First-principles data

With r²SCAN, we obtain for Ca4PtAg3 (Pm) (remark: metallic, and in good metals electrons carry most of the heat) a B/G of 2.23, a compressional wave velocity of 3.61 km/s, a shear sound velocity of 1.91 km/s, an average acoustic velocity of 2.14 km/s, a Debye temperature of 216 K and a κL,min of 0.48 W/m·K.
With r²SCAN, we obtain for Ti3NiRh2GaAl2 (Amm2) (remark: metallic, and in good metals electrons carry most of the heat) a B/G of 2.07, a compressional wave velocity of 6.45 km/s, a shear sound velocity of 3.50 km/s, an average acoustic velocity of 3.90 km/s, a Debye temperature of 476 K and a κL,min of 1.3 W/m·K.
Calculations on MgNiP2O7 (P-1) with r2SCAN+U yield a B/G of 1.49, a compressional wave velocity of 5.91 km/s, a shear sound velocity of 3.51 km/s, an average acoustic velocity of 3.89 km/s, a Debye temperature of 522 K and a κL,min of 1.5 W/m·K.
Calculations on BiGaO3 (P2_1/c) with r²SCAN yield a B/G of 1.75, a compressional wave velocity of 3.55 km/s, a shear sound velocity of 2.02 km/s, an average acoustic velocity of 2.24 km/s, a Debye temperature of 275 K and a κL,min of 0.72 W/m·K.
Calculations on Ni3AuP8 (R-3) with r²SCAN (remark: metallic, and in good metals electrons carry most of the heat) yield a B/G of 1.46, a compressional wave velocity of 6.85 km/s, a shear sound velocity of 4.10 km/s, an average acoustic velocity of 4.54 km/s, a Debye temperature of 556 K and a κL,min of 1.4 W/m·K.
Calculations on MoCo2Ni (I4/mmm) with r²SCAN (remark: metallic, and in good metals electrons carry most of the heat) yield a B/G of 2.63, a compressional wave velocity of 5.96 km/s, a shear sound velocity of 2.99 km/s, an average acoustic velocity of 3.36 km/s, a Debye temperature of 436 K and a κL,min of 1.3 W/m·K.
Calculations on Mg5Au4Sn (P4/mmm) with r²SCAN (remark: metallic, and in good metals electrons carry most of the heat) yield a B/G of 3.67, a compressional wave velocity of 3.38 km/s, a shear sound velocity of 1.51 km/s, an average acoustic velocity of 1.70 km/s, a Debye temperature of 191 K and a κL,min of 0.50 W/m·K.
Calculations on NpRu2Si2 (I4/mmm) with r²SCAN (remark: metallic, and in good metals electrons carry most of the heat) yield a B/G of 1.76, a compressional wave velocity of 5.21 km/s, a shear sound velocity of 2.96 km/s, an average acoustic velocity of 3.29 km/s, a Debye temperature of 382 K and a κL,min of 0.94 W/m·K.
With r²SCAN, we obtain for Pd3PtIn4 (R3) (remark: metallic, and in good metals electrons carry most of the heat) a B/G of 3.49, a compressional wave velocity of 4.02 km/s, a shear sound velocity of 1.83 km/s, an average acoustic velocity of 2.06 km/s, a Debye temperature of 235 K and a κL,min of 0.62 W/m·K.
With r²SCAN, we obtain for Ta4W3Cr (P4/mmm) (remark: metallic, and in good metals electrons carry most of the heat) a B/G of 2.99, a compressional wave velocity of 4.48 km/s, a shear sound velocity of 2.16 km/s, an average acoustic velocity of 2.42 km/s, a Debye temperature of 284 K and a κL,min of 0.76 W/m·K.
Calculations on beta-potassium tetrafluoroargentate(II) with r²SCAN yield a B/G of 2.38, a compressional wave velocity of 3.88 km/s, a shear sound velocity of 2.01 km/s, an average acoustic velocity of 2.26 km/s, a Debye temperature of 260 K and a κL,min of 0.66 W/m·K.
With r²SCAN, we obtain for Nb2IrGa3 (P6_3/mmc) (remark: metallic, and in good metals electrons carry most of the heat) a B/G of 2.11, a compressional wave velocity of 5.46 km/s, a shear sound velocity of 2.94 km/s, an average acoustic velocity of 3.28 km/s, a Debye temperature of 393 K and a κL,min of 1.0 W/m·K.
With r²SCAN, we obtain for tristrontium uranate (P2_1/c) a B/G of 2.25, a compressional wave velocity of 5.14 km/s, a shear sound velocity of 2.71 km/s, an average acoustic velocity of 3.03 km/s, a Debye temperature of 357 K and a κL,min of 0.92 W/m·K.
Calculations on ZnHfF6 (R-3) with r²SCAN yield a B/G of 0.57, a compressional wave velocity of 2.96 km/s, a shear sound velocity of 2.14 km/s, an average acoustic velocity of 2.32 km/s, a Debye temperature of 283 K and a κL,min of 0.68 W/m·K.
Calculations on ScRhBi (F-43m) with r²SCAN (remark: metallic, and in good metals electrons carry most of the heat) yield a B/G of 2.91, a compressional wave velocity of 4.21 km/s, a shear sound velocity of 2.04 km/s, an average acoustic velocity of 2.30 km/s, a Debye temperature of 244 K and a κL,min of 0.59 W/m·K.
Calculations on W2Mo9 (C2/m) with r²SCAN (remark: metallic, and in good metals electrons carry most of the heat) yield a B/G of 2.13, a compressional wave velocity of 6.22 km/s, a shear sound velocity of 3.34 km/s, an average acoustic velocity of 3.73 km/s, a Debye temperature of 444 K and a κL,min of 1.1 W/m·K.
Calculations on Nb3VC2As2 (P3m1) with r²SCAN (remark: metallic, and in good metals electrons carry most of the heat) yield a B/G of 1.66, a compressional wave velocity of 7.12 km/s, a shear sound velocity of 4.12 km/s, an average acoustic velocity of 4.57 km/s, a Debye temperature of 568 K and a κL,min of 1.5 W/m·K.
With r²SCAN, we obtain for Sr2CaAu2 (P4/mbm) (remark: metallic, and in good metals electrons carry most of the heat) a B/G of 2.42, a compressional wave velocity of 2.99 km/s, a shear sound velocity of 1.54 km/s, an average acoustic velocity of 1.73 km/s, a Debye temperature of 164 K and a κL,min of 0.35 W/m·K.
With r²SCAN, we obtain for Ba2WN3 (P-1) a B/G of 2.47, a compressional wave velocity of 4.15 km/s, a shear sound velocity of 2.13 km/s, an average acoustic velocity of 2.38 km/s, a Debye temperature of 263 K and a κL,min of 0.64 W/m·K.
With r²SCAN, we obtain for TaZn2Ga4 (I4/mmm) (remark: metallic, and in good metals electrons carry most of the heat) a B/G of 1.64, a compressional wave velocity of 4.80 km/s, a shear sound velocity of 2.78 km/s, an average acoustic velocity of 3.09 km/s, a Debye temperature of 360 K and a κL,min of 0.88 W/m·K.
With r²SCAN, we obtain for ordered Ba0.5Sr0.5In (P4/mmm) (remark: metallic, and in good metals electrons carry most of the heat) a B/G of 1.59, a compressional wave velocity of 3.14 km/s, a shear sound velocity of 1.84 km/s, an average acoustic velocity of 2.04 km/s, a Debye temperature of 184 K and a κL,min of 0.35 W/m·K.
Calculations on Sr3Pd4Zn2 (C2/m) with r²SCAN (remark: metallic, and in good metals electrons carry most of the heat) yield a B/G of 2.48, a compressional wave velocity of 3.76 km/s, a shear sound velocity of 1.93 km/s, an average acoustic velocity of 2.16 km/s, a Debye temperature of 226 K and a κL,min of 0.52 W/m·K.
With r2SCAN+rVV10, we obtain for Cs2Ti2S9 (R3) a B/G of 2.18, a compressional wave velocity of 3.16 km/s, a shear sound velocity of 1.69 km/s, an average acoustic velocity of 1.88 km/s, a Debye temperature of 187 K and a κL,min of 0.41 W/m·K.
Calculations on Zr6ZnIn5 (Cmmm) with r²SCAN (remark: metallic, and in good metals electrons carry most of the heat) yield a B/G of 2.03, a compressional wave velocity of 4.67 km/s, a shear sound velocity of 2.55 km/s, an average acoustic velocity of 2.84 km/s, a Debye temperature of 305 K and a κL,min of 0.71 W/m·K.